First-principles data

[DFT (PBE)] monoclinic ordered Sn0.6Si0.35Ge0.05 in Pm (remark: doubtful: it includes the strain energy of another functional's geometry): energy of mixing from Sn3Ge2 and Sn3Si2 in the Cm structure = 3.408 meV/atom